r²SCAN predicts that the nitrogen–zirconium complex ($\mathrm{N_{O}}$–$\mathrm{Zr_{Si}}$) in quartz (SiO$_2$) (space group No. 154) (C1 geometry, q = +2) has a nitrogen–oxygen bond distance in the defect center of 1.328 angstrom and a total spin magnetic moment of 1 μ_B.